First-principles data

We ran HSE06 hybrid DFT on Lu2AuCuGe2 (P3m1) and found that its D(E) averaged from about 0.2 eV below to about 0.2 eV above E_F is 0.097 states/eV per atom.

We ran vdW-DF-cx on LuTi2Ga4 (I4/mmm) and found that its D(E) averaged from about 0.2 eV below to about 0.2 eV above E_F is 0.801 states/eV per atom.

We ran DFT-LDA on WTi4 (C2/m) (on the lattice of WMo4) and found that its D(E) averaged from about 0.2 eV below to about 0.2 eV above E_F is 1.346 states/eV per atom.

We ran rev-vdW-DF2 on NbHgI4 (C2/m) and found that its D(E) averaged from about 0.2 eV below to about 0.2 eV above E_F is 0.510 states/eV per atom.

When Sc2SnP (R-3m) is calculated with r2SCAN meta-GGA, the D(E) averaged from about 0.2 eV below to about 0.2 eV above E_F is 0.351 states/eV per atom and the average electron speed at the Fermi level is 5.282 10⁵ m/s.

We ran DFT-LDA on Ca4TeSI2 (P2/m) and found that its D(E) averaged from about 0.2 eV below to about 0.2 eV above E_F is 0.528 states/eV per atom.

We ran HSE06 hybrid DFT on BaCo2Si2 (I4/mmm) and found that its D(E) averaged from about 0.2 eV below to about 0.2 eV above E_F is 0.194 states/eV per atom, its shear modulus (VRH average) is 60.37 GPa, its E_VRH is 143.8 GPa, its elastic stiffness c11 is 203.7 GPa, its elastic stiffness c12 is 36.61 GPa and its elastic stiffness c13 is 43.65 GPa.

When CaPdAl6 (P4/mmm) (-2.4% biaxial strain in the (001) plane, other dimensions held) is calculated with LAK, the D(E) averaged from about 0.2 eV below to about 0.2 eV above E_F is 0.259 states/eV per atom.

When Ni2AgSn (P63/mmc) (on the lattice of Ni2InSn) is calculated with LAK, the D(E) averaged from about 0.2 eV below to about 0.2 eV above E_F is 0.650 states/eV per atom.

We ran vdW-DF-cx on VIr2Zn (P4/mmm) and found that its D(E) averaged from about 0.2 eV below to about 0.2 eV above E_F is 0.755 states/eV per atom and its average electron speed at the Fermi level is 4.923 10⁵ m/s.

We ran BEEF-vdW on Ge3Sn3C2 (R3m) and found that its D(E) averaged from about 0.2 eV below to about 0.2 eV above E_F is 0.206 states/eV per atom.

When TlGeP (P3m1) is calculated with WC, the D(E) averaged from about 0.2 eV below to about 0.2 eV above E_F is 0.047 states/eV per atom.

We ran r2SCAN meta-GGA on Ni3N (P6322) and found that its D(E) averaged from about 0.2 eV below to about 0.2 eV above E_F is 0.569 states/eV per atom.

We ran DFT (PBEsol) on Hf2ScN (P63/mmc) (-2.4% uniaxial strain along [11-20]) and found that its D(E) averaged from about 0.2 eV below to about 0.2 eV above E_F is 1.052 states/eV per atom, its energy relative to the unstrained structure is 7.396 meV/atom and its applied uniaxial stress (σ > 0 for tension) is -5.665 GPa.

When NbAl (P213) is calculated with DFT (PBEsol), the D(E) averaged from about 0.2 eV below to about 0.2 eV above E_F is 0.840 states/eV per atom.

When Cu3Au-type TiIr3 is calculated with PBEsol+SOC, the D(E) averaged from about 0.2 eV below to about 0.2 eV above E_F is 0.679 states/eV per atom.

When MoIr4Al3 (P4/mmm) is calculated with DFT-LDA, the D(E) averaged from about 0.2 eV below to about 0.2 eV above E_F is 0.689 states/eV per atom.

When BaSrNb2O6 (Fm-3m) is calculated with DFT (PBEsol), the D(E) averaged from about 0.2 eV below to about 0.2 eV above E_F is 0.237 states/eV per atom.

When Sc2Co3Ga (R-3m) (at 2.5 GPa) is calculated with rVV10, the D(E) averaged from about 0.2 eV below to about 0.2 eV above E_F is 1.238 states/eV per atom.

When LaRu2Si2N (I4/mmm) (-3% uniaxial strain along [110]) is calculated with HSE12s, the D(E) averaged from about 0.2 eV below to about 0.2 eV above E_F is 0.173 states/eV per atom, the energy relative to the unstrained structure is 10.37 meV/atom and the applied uniaxial stress (σ > 0 for tension) is -7.053 GPa.

When Cu4PtAl5 (P4/mmm) (on the lattice of Ir4PtAl5) is calculated with r2SCAN meta-GGA, the D(E) averaged from about 0.2 eV below to about 0.2 eV above E_F is 0.259 states/eV per atom.

When Ta4GeSn3 (Cmmm) is calculated with DFT (PBEsol), the D(E) averaged from about 0.2 eV below to about 0.2 eV above E_F is 0.629 states/eV per atom, the shear modulus (VRH average) is 40.49 GPa, the E_VRH is 111.5 GPa, the Hill-averaged Poisson ratio is 0.377, the polycrystalline longitudinal elastic wave velocity v_l is 4.001 km/s and the transverse sound velocity v_t of the polycrystalline aggregate is 1.777 km/s.

We ran DFT-LDA on PdPtNi2 (P4/mmm) (on the lattice of FePtNi2) and found that its D(E) averaged from about 0.2 eV below to about 0.2 eV above E_F is 1.837 states/eV per atom, its average electron speed at the Fermi level is 2.501 10⁵ m/s, its spin polarisation near the Fermi level is -20.71 % and its highest spin moment of any atom is 0.316 μB.

When Ti2Ga (P-62m) is calculated with r2SCAN meta-GGA, the D(E) averaged from about 0.2 eV below to about 0.2 eV above E_F is 0.687 states/eV per atom, the intraband plasma frequency ω_p (isotropic average) is 2.676 eV, the bare in-plane plasma frequency ω_p,ab is 2.816 eV, the intraband plasma energy for polarisation parallel to the c axis is 2.371 eV, the direction-averaged resistivity scaling figure of merit (ρ_0λ) is 20.51 10⁻¹⁶ Ω m² and the bulk resistivity × MFP, basal plane is 20.95 10⁻¹⁶ Ω m².